Simulation summary

The reaction O-H* + Ru(C6H6)(chd) → O-Ru(C6H6)(chd·H)* (Ru(C6H6)(chd) = (benzene)(1,3-cyclohexadiene)ruthenium) at a full inhibitor layer of (dimethylamino)trimethylsilane (bound by SiMe3(NMe2) + H* → SiC3H9* + C2H7N; 2.8 per nm²), less one molecule per cell, on OH-terminated amorphous SiO2 (4.1 OH nm⁻²) (1.45 nm² cell) was studied in r2SCAN+rVV10 (remark: not checked against measurements; an unconfirmed saddle; one patch of a glass that a learned potential made; the slab has a lower form), where its transition-state energy (relative to the separated reactants) equals 0.72 eV, its activation barrier (from the adsorbed state) equals 1.43 eV and its shift of the transition-state energy by the inhibitor (inhibited less uninhibited surface, each at its best site) equals 1.05 eV.